Calculated properties

low-cristobalite SiO₂(101) carrying 4.9 single (Q³) SiOH groups per 100 Å², reaction O-Sn(tBu)(NMe2)2* + NH3 → O-Sn(tBu)(NH2)(NMe2)* + HNMe2 (co-reactant's ligand exchange; following O-H* + Sn(tBu)(NMe2)3 → O-Sn(tBu)(NMe2)2* + HNMe2; the grafted Sn is bonded to one O of the surface), lateral cell size 1.63 nm²
functional: HSE06-D3(BJ)//r²SCAN+rVV10 with a ωB97M-V cluster correction
remark: not checked against measurements
initial-state adsorption energy ΔE_ads (negative if energetically favourable): -0.67 eV
reaction energy with reactants and products at infinite separation: -0.02 eV
reaction energy from isolated reactants to adsorbed products (before desorption): -0.42 eV
E_des of the gas-phase product: 0.40 eV

2×1-reconstructed Ge(001), otherwise H-terminated, reaction SiH2Br2(g) → SiH2Br* + Br* (dissociative adsorption) at the two atoms of one dimer (bare Ge and bare Ge), lateral cell area of 2.56 nm²
functional: rev-vdW-DF2//r²SCAN+rVV10
remark: not checked against measurements
binding energy before reaction (negative if bound): -0.43 eV
E_rxn (product vs. separated reactants): -1.46 eV

H-saturated Si(100)-2×1 (two H per dimer, one on each Si), reaction Si-H* + AlH3(NMe3) → Si-AlH2(NMe3)* + H2 (ligand exchange on a hydrogen-ended surface), lateral cell size 1.18 nm²
functional: HSE06-D3(BJ)//r²SCAN+rVV10 with a ωB97M-V cluster correction
remark: not checked against measurements
initial-state adsorption energy ΔE_ads (negative if energetically favourable): -0.53 eV
reaction energy with reactants and products at infinite separation: -0.53 eV
reaction energy from isolated reactants to adsorbed products (before desorption): -0.47 eV